{"compound": "gaseous SiF3(OiPr)⁻", "system": "doublet, anion of: trifluoro(isopropoxy)silane", "method": "ωB97X-D3(BJ)", "remark": "the ion is at best metastable", "minimum Si–F distance between central atom and ligand [Å]": 1.650, "center-to-ligand d_max(Si–F) [Å]": 1.710, "interatomic distance d(Si-O) [Å]": 1.688, "minimum bond angle θ(F–Si–F) [degrees]": 93, "widest F–Si–F angle [degrees]": 165, "F-Si-O bond angle (min.) [degrees]": 94}
{"compound": "the gas-phase dissociative ionization e⁻ + IrOBr4 → IrBr4 + O⁺ + 2 e⁻", "method": "PBE0-D3(BJ)//ωB97X-D3(BJ)", "remark": "not checked against measurements; a ground state's spin is unsure", "minimum energy thermochemically required for the reaction at 0 K [eV]": 16.85}
{"compound": "a-InGaZnO (In:Ga:Zn = 3:1:1)", "system": "O atom (bonded to 3 In; 2.75 Å from the defect) at interstitial H (charge -1; as H on metal; nearest metals In at 1.8 Å, In at 2.2 Å, Ga at 2.6 Å, In at 2.8 Å and In at 3.4 Å)", "method": "r²SCAN", "remark": "not checked against measurements; a learned potential made the glass; usually not the lowest form at this charge; includes a lasting rearrangement of the glass; without the cell's charged background, about 0.2 eV higher per unit of positive charge; with the core hole its sign may differ", "ΔEB(O 1s, initial state) with respect to the pristine-film O average [eV]": -0.57, "initial-state ΔBE(O 1s) vs. the same atom without the defect [eV]": -0.04}
{"compound": "pyridine adsorbed on fluorinated bixbyite Y2O3(111), with 3.1 bridging F per nm²", "system": "0.52 intact molecules per nm²", "method": "r²SCAN+rVV10", "shortest interfacial N-Y bond, adsorbate N to substrate Y [Å]": 2.66}
{"compound": "C-for-N substitution at the (10-10) 180° domain wall of wurtzite-structure AlN", "system": "motion of a zigzag IDB* constrained to be planar, biaxial basal strain Δa/a = +4%, one defect (q = -1) in each 94 Å² of wall", "method": "LDA on r²SCAN+rVV10 geometries", "remark": "not checked against measurements", "ΔE‡ for motion of the undefected domain wall, same area of wall [eV]": 1.817}
{"compound": "BF3 on W(110) with one threefold-hollow O per two surface W atoms in a (2×1) arrangement", "system": "0.88 intact molecules per nm²", "method": "r²SCAN+rVV10", "remark": "not checked against measurements", "E_slab+ads − E_slab − E_ads,free [eV]": -0.74}
{"compound": "Pb-substituted rutile TiO2 (8-f.u. supercell, 1 Pb_Ti, 1 oxygen vacancy)", "system": "most stable configuration found, fully relaxed cell, monoclinic Cm, parent rutile axes with a ≤ b, monodomain, constant strain, T = 0 K", "method": "r²SCAN+rVV10 with PBEsol's Born charges and ε∞", "remark": "this method missed its lab check; the rutile cell is partly reconstructed; the cell is polar, so this may be a frozen ferroelectric's response; undoped rutile TiO2 comes out much too soft", "c-axis large-signal dielectric constant κ for a ±1 MV/cm field swing": 58.0, "change in c-axis polarization on applying 1 MV/cm along c with the stiffer polarity [μC/cm2]": 4.85, "energy storage density at 1 MV/cm in the stiffer direction along the c axis [J/cm³]": 2.36, "induced polarization P_ind at E = 1 MV/cm (along c, softer polarity) [μC/cm2]": 5.25, "c-axis energy storage density (ESD) at 1 MV/cm for the softer polarity [J/cm³]": 2.64}
{"compound": "unimolecular gas-phase decomposition of the rearranged CH2FCH2 monocation to C2H3F + H⁺", "system": "parent molecule: 2-fluoroethyl radical", "method": "ωB97M-V//ωB97X-D3(BJ)", "remark": "not checked against measurements", "energy change on dissociation at 0 K [eV]": 7.22}
{"compound": "electron-impact cracking of TeO2Cl gas to TeOCl⁺ + O + 2e⁻", "method": "r²SCAN-D4//ωB97X-D3(BJ)", "remark": "not checked against measurements", "minimum energy thermochemically required for the reaction at 0 K [eV]": 11.72}
{"compound": "α-cristobalite SiO2(101) with a single-silanol density of 4.9 nm⁻²", "system": "reaction O-AlMe2* + NH2 → O-AlMe(CH2)* + NH3 (hydrogen abstraction by a radical; following O-H* + AlMe3 → O-AlMe2* + CH4; the grafted Al is bonded to one O and one OH of the surface), lateral cell size 1.63 nm²", "method": "HSE06-D3(BJ)//r²SCAN+rVV10", "remark": "not checked against measurements; no other adsorption site was searched", "ΔE_ads of the pre-reaction complex (negative when bound) [eV]": -0.32}
{"compound": "gaseous SiCpCl3", "system": "name: trichloro(cyclopentadienyl)silane", "method": "ωB97X-D3(BJ)", "narrowest Cl-Si-Cp angle [degrees]": 88, "largest Cl–Si–Cp(centroid) angle [degrees]": 120}
{"compound": "near-interfacial V_O with a neighboring 2 O → 2 N substitution in the a-SiO2/a-InGaZnO4 stack (model 2)", "system": "0.5 Å from interface 2 on the amorphous InGaZnO4 side", "method": "HISS", "remark": "one site in one model; a metastable level in HSE06; includes a wider rearrangement of the stack; the same calculation in HSE06 missed its lab check", "E(+1/0) − EV, with EV of amorphous InGaZnO4 [eV]": 1.59}